Calculated properties

alpha-Sn (No. 227)
functional: DFT (PBEsol)
D$_{calc}$: 5.645 g/cm3
mean nearest-neighbour (NN) spacing: 2.831 Å
unit-cell edge length a: 6.537 Å
mean Sn-site bond distance (CN = 4): 2.831 Å
expt.: density = 5.75 g/cm³ (grey tin, 293 K), a = 6.47 Å (α)

ReWS$_{4}$ (No. 187)
functional: rev-vdW-DF2
D$_{calc}$: 7.761 g/cm3
mean nearest-neighbour (NN) spacing: 2.411 Å
unit-cell edge length a: 3.173 Å
cell parameter along the c axis: 12.23 Å
mean Re-site bond distance (CN = 6): 2.404 Å

Sn$_{2}$LaNaO$_{6}$ (No. 44)
functional: r2SCAN meta-GGA
D$_{calc}$: 6.391 g/cm3
mean nearest-neighbour (NN) spacing: 2.119 Å
unit-cell edge length a: 5.687 Å
lattice parameter b: 7.969 Å
cell parameter along the c axis: 5.679 Å
mean Sn-site bond distance (CN = 6): 2.059 Å

AlGa$_{2}$Sb$_{3}$ (No. 8)
functional: DFT (PBEsol)
D$_{calc}$: 5.106 g/cm3
mean nearest-neighbour (NN) spacing: 2.649 Å
unit-cell edge length a: 22.45 Å
lattice parameter b: 4.326 Å
cell parameter along the c axis: 7.123 Å
β (conventional cell): 90.00 deg

NbInCGe (No. 160)
functional: DFT (PBE)
D$_{calc}$: 6.186 g/cm3
mean nearest-neighbour (NN) spacing: 2.309 Å
unit-cell edge length a: 3.275 Å
cell parameter along the c axis: 25.34 Å
average distance from the In site to the atoms in its nearest-neighbour shell: 2.458 Å

VMo$_{2}$WO$_{8}$ (No. 25)
functional: rev-vdW-DF2
D$_{calc}$: 6.823 g/cm3
mean nearest-neighbour (NN) spacing: 2.009 Å
unit-cell edge length a: 2.810 Å
lattice parameter b: 9.887 Å
cell parameter along the c axis: 4.859 Å
mean O-site bond distance (CN = 3): 2.015 Å

Pb$_{2}$CuRbCl$_{6}$ (No. 123)
functional: DFT-LDA
D$_{calc}$: 4.161 g/cm3
mean nearest-neighbour (NN) spacing: 2.872 Å
unit-cell edge length a: 5.228 Å
cell parameter along the c axis: 11.33 Å
mean Cu-site bond distance (CN = 12): 3.355 Å

hcp Ni
functional: DFT (PBE)
D$_{calc}$: 8.940 g/cm3
mean nearest-neighbour (NN) spacing: 2.482 Å
unit-cell edge length a: 2.482 Å
cell parameter along the c axis: 4.087 Å
min. NN distance for Ni: 2.482 Å
expt.: a = 2.5, c = 4.09 Å (hexagonal, condensed from nickel vapour); Ni (fc cubic, Fm-3m): density = 8.91 g/cm³ (293 K)